We ran r²SCAN on HSE06 geometries on Ir on Hf's site in monoclinic HfO2 in P21/c (charge +2, spin 3/2, about C1 symmetry, nucleus: Hf with 7 O at 2.03 to 2.23 Å, 3.21 Å from the atom with the most spin) (remark: the ground state is unsure) and found that its net spin on the atom (in its Voronoi cell) is 0.001 electrons.